{"compound": "aqueous [SnCl2(OH)2]²⁻", "system": "seesaw, singlet", "method": "ωB97M-V/SMD//B3LYP-D4 with no outer waters", "energy of the highest occupied molecular orbital [eV]": -7.830, "orbital energy of the possibly diffuse LUMO [eV]": 0.908, "solvation energy from a continuum solvent model [kJ/mol]": -769.3, "dipole moment about the center of mass [D]": 5.62}
{"compound": "aqueous [Ir(NH3)(H2O)5] complex with a net charge of +4", "system": "octahedral, doublet", "method": "ωB97M-V/SMD//B3LYP-D4 with no outer waters", "energy of the highest occupied molecular orbital [eV]": -12.695, "orbital energy of the possibly diffuse LUMO [eV]": -4.179, "solvation energy from a continuum solvent model [kJ/mol]": -3480.5, "dipole moment about the center of mass [D]": 2.03}
{"compound": "[Ta(C7H5O2)(OH)4(H2O)] dissolved in water", "system": "distorted octahedral, singlet, ligand bound by 1 carboxyl O; ligand, in any protonation state: benzoate", "method": "ωB97M-V/SMD//B3LYP-D4 with no outer waters", "energy of the highest occupied molecular orbital [eV]": -9.563, "orbital energy of the possibly diffuse LUMO [eV]": 0.423, "solvation energy from a continuum solvent model [kJ/mol]": -102.3, "molecular electric dipole moment [D]": 5.14}
{"compound": "[MoF2(OH)(H2O)3] dissolved in water", "system": "octahedral, quartet", "method": "ωB97M-V/SMD//B3LYP-D4 with no outer waters", "energy of the highest occupied molecular orbital [eV]": -7.542, "orbital energy of the possibly diffuse LUMO [eV]": 0.527, "solvation energy from a continuum solvent model [kJ/mol]": -290.2, "molecular electric dipole moment [D]": 20.71}
{"compound": "aqueous [Co(NH3)(H2O)5]²⁺ ion", "system": "octahedral, quartet", "method": "ωB97M-V/SMD//B3LYP-D4 with no outer waters", "energy of the highest occupied molecular orbital [eV]": -10.351, "orbital energy of the possibly diffuse LUMO [eV]": 0.380, "solvation energy from a continuum solvent model [kJ/mol]": -886.7, "dipole moment about the center of mass [D]": 1.91}
{"compound": "[Sn(C2O4)(OH)2(H2O)2] dissolved in water", "system": "octahedral, singlet, ligand bound by 2 carboxyl O; ligand, in any protonation state: oxalate", "method": "ωB97M-V/SMD//B3LYP-D4 with no outer waters", "energy of the highest occupied molecular orbital [eV]": -10.369, "orbital energy of the possibly diffuse LUMO [eV]": 0.115, "solvation energy from a continuum solvent model [kJ/mol]": -235.7, "molecular electric dipole moment [D]": 16.94}
{"compound": "[Co(C4H4O6)(H2O)3] dissolved in water", "system": "octahedral, quartet, ligand bound by 1 alcohol OH and 2 carboxyl O, protonated at alcohol O and coordinated alcohol O; ligand, in any protonation state: L-tartrate", "method": "ωB97M-V/SMD//B3LYP-D4 with no outer waters", "energy of the highest occupied molecular orbital [eV]": -9.666, "orbital energy of the possibly diffuse LUMO [eV]": 0.550, "solvation energy from a continuum solvent model [kJ/mol]": -300.2, "molecular electric dipole moment [D]": 25.73}
{"compound": "[MnCl(OH)(H2O)4] dissolved in water", "system": "octahedral, sextet", "method": "ωB97M-V/SMD//B3LYP-D4 with no outer waters", "remark": "a structure keeps a stray imaginary mode", "energy of the highest occupied molecular orbital [eV]": -8.475, "orbital energy of the possibly diffuse LUMO [eV]": 0.474, "solvation energy from a continuum solvent model [kJ/mol]": -155.5, "molecular electric dipole moment [D]": 12.58}
{"compound": "[Cu(C2H6O7P2)(H2O)3] dissolved in water", "system": "square pyramidal, doublet, ligand bound by 2 phosphoryl O, protonated at alcohol O and phosphoryl O ×2; ligand, in any protonation state: 1-hydroxyethane-1,1-diphosphonate", "method": "ωB97M-V/SMD//B3LYP-D4 with no outer waters", "energy of the highest occupied molecular orbital [eV]": -9.721, "orbital energy of the possibly diffuse LUMO [eV]": -0.806, "solvation energy from a continuum solvent model [kJ/mol]": -230.6, "molecular electric dipole moment [D]": 17.37}
{"compound": "[MoO2(H2PO4)(OH)(H2O)2] dissolved in water", "system": "distorted octahedral, singlet, ligand bound by 1 phosphoryl O, protonated at phosphoryl O ×2; ligand, in any protonation state: phosphate", "method": "ωB97M-V/SMD//B3LYP-D4 with no outer waters", "energy of the highest occupied molecular orbital [eV]": -11.225, "orbital energy of the possibly diffuse LUMO [eV]": -0.128, "solvation energy from a continuum solvent model [kJ/mol]": -185.2, "molecular electric dipole moment [D]": 16.55}
{"compound": "[Pd(OH)2(H2O)2] dissolved in water", "system": "square planar, singlet", "method": "ωB97M-V/SMD//B3LYP-D4 with no outer waters", "energy of the highest occupied molecular orbital [eV]": -9.248, "orbital energy of the possibly diffuse LUMO [eV]": 0.516, "solvation energy from a continuum solvent model [kJ/mol]": -138.9, "molecular electric dipole moment [D]": 7.58}
{"compound": "[MoF(OH)2(H2O)3] dissolved in water", "system": "octahedral, quartet", "method": "ωB97M-V/SMD//B3LYP-D4 with no outer waters", "energy of the highest occupied molecular orbital [eV]": -7.327, "orbital energy of the possibly diffuse LUMO [eV]": 0.538, "solvation energy from a continuum solvent model [kJ/mol]": -250.2, "molecular electric dipole moment [D]": 16.99}
{"compound": "[HfCl5(H2O)]⁻(aq)", "system": "octahedral, singlet", "method": "ωB97M-V/SMD//B3LYP-D4 with no outer waters", "energy of the highest occupied molecular orbital [eV]": -9.930, "orbital energy of the possibly diffuse LUMO [eV]": 0.548, "solvation energy from a continuum solvent model [kJ/mol]": -228.6, "dipole moment about the center of mass [D]": 8.24}
{"compound": "aqueous [Fe(C10H12N2O8)(H2O)]⁻", "system": "pentagonal bipyramidal, sextet, ligand bound by 2 amine N and 4 carboxyl O; ligand, in any protonation state: ethylenediaminetetraacetate", "method": "ωB97M-V/SMD//B3LYP-D4 with no outer waters", "remark": "a ligand is largely a radical, so the oxidation state is only formal", "energy of the highest occupied molecular orbital [eV]": -9.477, "orbital energy of the possibly diffuse LUMO [eV]": -0.716, "solvation energy from a continuum solvent model [kJ/mol]": -322.2, "dipole moment about the center of mass [D]": 11.55}
{"compound": "[ZnCl3(H2O)]⁻(aq)", "system": "tetrahedral, singlet", "method": "ωB97M-V/SMD//B3LYP-D4 with no outer waters", "energy of the highest occupied molecular orbital [eV]": -9.898, "orbital energy of the possibly diffuse LUMO [eV]": 0.844, "solvation energy from a continuum solvent model [kJ/mol]": -248.6, "dipole moment about the center of mass [D]": 7.91}
{"compound": "aqueous [Zn(NH3)2(OH)(H2O)2]⁺", "system": "trigonal bipyramidal, singlet", "method": "ωB97M-V/SMD//B3LYP-D4 with no outer waters", "energy of the highest occupied molecular orbital [eV]": -10.078, "orbital energy of the possibly diffuse LUMO [eV]": 0.612, "solvation energy from a continuum solvent model [kJ/mol]": -362.6, "dipole moment about the center of mass [D]": 12.71}